First-principles data

Compound; Case; Functional; Remark; Result
(0001) Al₀.₂₅Ga₀.₇₅N capped with Al₂O₃; "N atom (bonded to 1 Al at 1.91 Å and 3 Ga at 1.95 to 2.11 Å; 3.1 Å from the defect's centre; 6.2 Å into the Al0.25Ga0.75N from the interface at the N face (000-1) of Al0.25Ga0.75N) at an N vacancy (charge -1; 6.1 Å into the Al0.25Ga0.75N from the interface at the N face (000-1) of Al0.25Ga0.75N) in a stack"; PBEsol ΔSCF on HSE06 geometries; "atoms' shifts narrowly missed their lab check; one small model of the interface; the glass has partly ordered"; "N 1s binding energy shift with respect to the same atom without the defect -0.43 eV; initial-state part of the defect-induced N 1s BE shift (same atom, with vs. without the defect) -0.24 eV; final-state relaxation contribution to the N 1s BE shift vs. the same atom with no defect -0.19 eV"
water interstitial (H2O or 2 OH) in amorphous In-Ga-Zn oxide of atomic ratio In:Ga:Zn = 2:1:2; averaged over sites neighbouring voids; hybrid DFT (HSE06); "a learned potential made the glass; not checked against measurements, and a related check on crystals missed"; ΔE(molecule → 2 OH) -0.20 eV
(111)-oriented CoSi₂ with a bare surface ending in the atomic planes Si, Co, Si; "C atom (bonded to H and 2 C; one of 3 alike) of intact adsorbed pyridine, at a coverage of 0.91/nm²"; r2SCAN on r2SCAN+rVV10 geometries; -; "ground-state Bader charge of C -0.04 e; net Bader charge of the core-ionized carbon atom, core-hole charge included -1.27 e; increase in the adsorbate's Bader electron population with the core hole (an overestimate of the charge transfer) 0.87; range of initial-state C 1s core-level shifts among like atoms (max − min) 0.33 eV"
a-In–Ga–Zn–O with cation ratio In:Ga:Zn = 3:1:1; O atom (bonded to 2 In and 2 Ga at 1.89 to 2.47 Å), undefected host, quenched structure no. 4; DFT (r2SCAN); "such values missed their lab check; a learned potential made the glass"; "C_Q (e²qQ/h) of ¹⁷O 3.61 MHz; electric-field-gradient (EFG) asymmetry η 0.25"
fragmentation of an isolated BH(AsH₃) molecule into BH⁻ and AsH₃ upon electron attachment; -; B2GP-PLYP-D3(BJ)//ωB97X-D3(BJ); "not checked against measurements; a ground state's spin is unsure; a species has a lower, rearranged form; the neutral has a lower form"; 0 K thermochemical limit for the reaction 0.25 eV
Ru-site S in the Σ5 (310)/[001] symmetric tilt GB of RuAl with the CsCl structure; solute coverage 1.18 atoms/nm²; DFT (r2SCAN); not checked against measurements; ΔE_seg, most stable site, referenced to the like site in bulk RuAl (negative for binding) -2.53 eV
wurtzite AlN; interstitial hydrogen atom paired with a nitrogen vacancy defect, charge -1, spin 1/2, about C1 symmetry, nucleus: Al with 1 H at 1.65 Å and 3 N at 1.94 to 1.96 Å, 3.08 Å from the atom with the most spin, mean of 2 alike; DD-PBE0 on HSE06 geometries; -; "²⁷Al CQ 8.79 MHz; N↑ − N↓ in the atom's Voronoi cell 0.118 electrons"
N_O-H complex near the a-HfO₂/a-InGaZn₄O₇ interface; in the amorphous InGaZn₄O₇, 6.7 Å away from interface 1; HISS; "one site in one model; includes a wider rearrangement of the stack; the passivant doesn't stay bonded at the defect; its depth differs with its charge; not checked against measurements"; DFT reaction energy of passivation against H₂ molecules, EF at mid-gap in amorphous InGaZn₄O₇ (negative values exothermic) -1.96 eV
InGaZnO₄ (amorphous, low density, 5.53 g/cm³); O atom (bonded to 1 In, 1 Ga and 2 Zn at 1.91 to 2.15 Å), undefected host, quenched structure no. 5; DFT (r2SCAN); "such values missed their lab check; a learned potential made the glass"; "C_Q (e²qQ/h) of ¹⁷O 2.06 MHz; electric-field-gradient (EFG) asymmetry η 0.71"
reaction Ti(N(CH3)2)3Cp(g) + 2 SiH2Cl2(g) → TiSi2(s) + CpH(g) + 3 CH3NCH2(g) + H2(g) + 4 HCl(g); -; RPBE//rev-vdW-DF2; this method missed its lab check, putting depositions too far uphill; "reaction energy (electronic) 5.91 eV; Gibbs free energy of reaction at 200 °C and 1 bar partial pressure of each gas 1.34 eV; Gibbs free energy of reaction at 300 °C and 1 bar partial pressure of each gas 0.51 eV; Gibbs free energy of reaction at 400 °C and 1 bar partial pressure of each gas -0.33 eV"
tetragonal P42/nmc ZrO₂ with Ta substituting 6.25% of the cation sites and N substituting 3.12% of the anion sites; fully relaxed Zr₃₀Ta₂O₆₂N₂ supercell, one special quasi-random structure; r2SCAN+rVV10; this method missed its lab check; "mean static dielectric constant at fixed strain 50.6; lowest principal static dielectric constant at constant strain 19.3; middle principal static relative permittivity at fixed strain 60.4; largest principal low-frequency dielectric constant, clamped (fixed strain) 72.0"
neutral Sn atom interacting with a neutral Cs atom in vacuum; lowest electronic state found, relative to the separated-atom limit; scalar-relativistic MP2; not checked against measurements; "interatomic potential energy U(r) at r = 2.8 Å -0.551 eV; interatomic potential energy U(r) at r = 3 Å -1.136 eV"
gas-phase dissociative electron attachment e⁻ + TaO(OMe)3 → TaO(OMe)2⁻ + OCH3; -; r2SCAN-D4//ωB97X-D3(BJ); not checked against measurements; 0 K thermochemical limit for the reaction 3.96 eV
an N dangling bond (backed by two Al and one Ga) with added H near the interface of SiO2 on the polar faces of Al0.25Ga0.75N; 1.0 Å into the Al0.25Ga0.75N from interface 2, the N face, (000-1), of Al0.25Ga0.75N against SiO2; hybrid DFT (HSE06); "one site in one model; a lower structure may be missing; not checked against measurements"; "binding energy (positive if bound) relative to interstitial H 4.8 Å into the Al0.25Ga0.75N (Fermi level at the VBM of Al0.25Ga0.75N) 1.48 eV; binding energy (positive if bound) relative to interstitial H 4.8 Å into the Al0.25Ga0.75N (Fermi level at mid-gap of Al0.25Ga0.75N) 3.26 eV; binding energy (positive if bound) relative to interstitial H 4.8 Å into the Al0.25Ga0.75N (Fermi level at the CBM of Al0.25Ga0.75N) 1.72 eV"
vapor-phase conversion of TiBr₄ and Zn(C₂H₅)₂ into Ti(C₂H₅)Br₃ and Zn(C₂H₅)Br by exchange of ligands; -; transition-state theory with Eckart tunneling on ωB97M-V//ωB97X-D3(BJ); "not checked against measurements; part of the path wasn't followed, so the barrier may be higher; overstated, as the saddle lies below the reactants"; "log10 k_HPL at 100 °C (k in cm³/molecule/s) -16.0; log10 k_HPL at 200 °C (k in cm³/molecule/s) -15.8; log10 k_HPL at 300 °C (k in cm³/molecule/s) -15.7; log10 k_HPL at 400 °C (k in cm³/molecule/s) -15.6"
Si dangling bond back-bonded to one Ge, one O and one Si near the interface of HfO₂/SiO₂ on Si₀.₅Ge₀.₅(001) pseudomorphically strained to Si; 0.7 Å into the Si0.5Ge0.5 from interface 1, the upper (001) face of Si0.5Ge0.5 against SiO2, total charge 0, reaction: Si• + H2O → Si-OH + H; r2SCAN+rVV10; "one path at one site in one model; the released atom ends up bonded, not free; not checked against measurements"; "initial-state energy on the reaction path, measured from the bare neutral dangling bond and isolated H₂O -1.85 eV; apparent activation energy relative to the separated neutral dangling bond and gas-phase H₂O 0.08 eV"